Computed values

FeHfSbO6 (P42nm), at 300 K
functional: r2SCAN+U
50% thermal conductivity accumulation frequency at 100 nm grain size: 90 cm^-1
90% thermal conductivity accumulation frequency at 100 nm grain size: 256 cm^-1

CaCd2P2 (No. 164), at 300 K
functional: r²SCAN
50% thermal conductivity accumulation frequency at 100 nm grain size: 56 cm^-1
90% thermal conductivity accumulation frequency at 100 nm grain size: 168 cm^-1

Ba3GaN3 (No. 176), at 300 K
functional: r²SCAN
50% thermal conductivity accumulation frequency at 100 nm grain size: 48 cm^-1
90% thermal conductivity accumulation frequency at 100 nm grain size: 223 cm^-1

MnFeGaO4 (No. 74), at 300 K
functional: r2SCAN+U
50% thermal conductivity accumulation frequency at 100 nm grain size: 90 cm^-1
90% thermal conductivity accumulation frequency at 100 nm grain size: 246 cm^-1

Pd(SeO3)2 (No. 14), at 300 K
functional: r²SCAN
50% thermal conductivity accumulation frequency at 100 nm grain size: 70 cm^-1
90% thermal conductivity accumulation frequency at 100 nm grain size: 190 cm^-1

LaAuO3 (P21/m), at 600 K
functional: r²SCAN
50% thermal conductivity accumulation frequency at 100 nm grain size: 65 cm^-1
90% thermal conductivity accumulation frequency at 100 nm grain size: 251 cm^-1

Sr6BiFe(BO3)6 (R-3), at 300 K
functional: r2SCAN+U
50% thermal conductivity accumulation frequency at 100 nm grain size: 51 cm^-1
90% thermal conductivity accumulation frequency at 100 nm grain size: 205 cm^-1

Cu4CdZnSn2S8 (P-42m), at 300 K
functional: r²SCAN
50% thermal conductivity accumulation frequency at 100 nm grain size: 47 cm^-1
90% thermal conductivity accumulation frequency at 100 nm grain size: 104 cm^-1

CaBe2As2 (No. 164), at 300 K
functional: r²SCAN
50% thermal conductivity accumulation frequency at 100 nm grain size: 124 cm^-1
90% thermal conductivity accumulation frequency at 100 nm grain size: 179 cm^-1

BeO (No. 216), at 300 K
functional: r²SCAN
50% thermal conductivity accumulation frequency at 100 nm grain size: 414 cm^-1
90% thermal conductivity accumulation frequency at 100 nm grain size: 584 cm^-1

In2Se3 (No. 109), at 300 K
functional: r2SCAN+rVV10
50% thermal conductivity accumulation frequency at 100 nm grain size: 28 cm^-1
90% thermal conductivity accumulation frequency at 100 nm grain size: 116 cm^-1

Mn(SeO3)2 (No. 14), at 300 K
functional: r2SCAN+U
50% thermal conductivity accumulation frequency at 100 nm grain size: 74 cm^-1
90% thermal conductivity accumulation frequency at 100 nm grain size: 212 cm^-1